Computed values

α-cristobalite SiO2(101) surface with 4.9 single silanol groups/nm², reaction O-H* + Si3H8 → O-SiH2(SiH3)* + SiH4 (first ligand exchange), in-plane supercell area of 1.63 nm² / transition-state theory on HSE06-D3(BJ)//r²SCAN+rVV10 with a ωB97M-V cluster correction (remark: r2SCAN+rVV10 missed its lab check on barriers) / log10 of the gas-surface reaction rate per available site (s⁻¹) at a reactant partial pressure of 1 Torr and 100 °C: -16.9 / log10 of the gas-surface reaction rate per available site (s⁻¹) at a reactant partial pressure of 1 Torr and 200 °C: -13.2 / log10 of the gas-surface reaction rate per available site (s⁻¹) at a reactant partial pressure of 1 Torr and 300 °C: -10.8 / log10 of the gas-surface reaction rate per available site (s⁻¹) at a reactant partial pressure of 1 Torr and 400 °C: -9.1 / lg(k/s⁻¹) for passage over the barrier from the adsorbed state at 100 °C: -12.5 / lg(k/s⁻¹) for passage over the barrier from the adsorbed state at 200 °C: -7.5
a Si dangling bond (backed by three Si) near the interface of HfSiO4 on Si(001), 0.6 Å into the Si from interface 1, the upper (001) face of Si against HfSiO4, total charge 0, reaction: Si• + HF → Si-F + H / HISS (remark: one path at one site in one model; not checked against measurements) / ΔE(∞), reactants and products each at infinite separation: 0.36 eV